Simulation summary

Crystal, Symmetry, Theory, Computed min. direct gap [eV], Density ρ [g cm⁻³], Decomposition energy ΔE_d (compound minus competing phases) [meV atom⁻¹]
Al2GeTe, I-42d, hybrid DFT (HSE06), 1.64, 3.94, -1